Calculated properties

optB88-vdW predicts that LaTa$_2$Ru$_3$ (space group P4/mmm) has a density of states within about 0.2 eV of the Fermi level of 0.675 states/eV per atom.
LDA+SOC predicts that HfWSe2Te2 (space group P3m1) has a density of states within about 0.2 eV of the Fermi level of 0.344 states/eV per atom.
r2SCAN predicts that dicobalt carbide (space group Pnnm) ((001) biaxial strain, ε = -2.25%) has a density of states within about 0.2 eV of the Fermi level of 0.840 states/eV per atom, an energy relative to the unstrained cell of 13.39 meV/atom and a mean in-plane stress, positive in tension of -11.12 GPa.
r2SCAN predicts that ordered Mg$_{0.25}$Hg$_{0.75}$O (space group I4/mmm) has a density of states within about 0.2 eV of the Fermi level of 0.079 states/eV per atom.
SCAN gives Ni$_2$CuIn (space group Pmmm) a density of states within about 0.2 eV of the Fermi level of 0.431 states/eV per atom, a mean Fermi velocity of 4.990 10⁵ m/s and an energy relative to the I4/mmm structure of 51.54 meV/atom.
HSE06 gives TiRu$_4$Al$_3$ (space group I4/mmm) a density of states within about 0.2 eV of the Fermi level of 0.564 states/eV per atom, a shear modulus (Hill average) of 119.2 GPa, a Young's modulus (Hill average) of 304.9 GPa, an elastic constant C11 of 404.0 GPa, an elastic constant C12 of 139.0 GPa and an elastic constant C13 of 143.4 GPa.
r2SCAN predicts that AgNi$_4$Sn (space group F$\bar{4}$3m) (same cell size and shape as AgCu$_4$Sn) has a density of states within about 0.2 eV of the Fermi level of 1.137 states/eV per atom.
PBEsol predicts that TaNb$_3$CN$_3$ (space group P4mm) has a density of states within about 0.2 eV of the Fermi level of 0.404 states/eV per atom, a shear modulus (Hill average) of 164.0 GPa, a Young's modulus (Hill average) of 422.1 GPa, an elastic constant C11 of 562.7 GPa, an elastic constant C12 of 302.5 GPa and an elastic constant C13 of 170.1 GPa.